First-principles data

Y3Au2Zn in P4/mmm, (110)-oriented surface, 12.6 Å slab
functional: MGGAC
work function: 3.5 eV

TiTa4W5 in P4/mmm
functional: PET-MAD-S 1.6 (machine-learned potential)
remark: without LO-TO splitting
highest zone-center phonon frequency: 264 cm⁻¹

Y8C3NSe4 in R-3m, Te dopant on a Se site (site 1 of 2), 1/8 substitution
functional: MS-B86bl
density of states within about 0.4 eV of the Fermi level: 0.172 states/eV per atom

Y5InTe4, (001)-oriented slab, roughly 9 angstroms thick, using the ordered phase's crystallographic axes
functional: LDA
work function: 3.5 eV

AuAg15In4 in P4/mmm, Si dopant on an In site (site 2 of 2), 1/8 substitution
functional: r2SCAN
remark: doubtful
substitution energy: 1.2 eV

EuGa in C2/m, (001) surface, 10.5 Å film
functional: PBEsol
surface energy: 0.8 J/m²

chalcopyrite ZnSnN2 in I-42d, Se dopant on a N site, 1/16 substitution
functional: r2SCAN
computed widest gap near the Fermi level: 0.203 eV
computed gap between filled and empty levels: 0.000 eV

Co3Pt4Cu in P4/mmm, (110)-oriented surface, 7.6 Å slab
functional: MACE-MPA-0 (machine-learned potential)
surface energy: 2.0 J/m²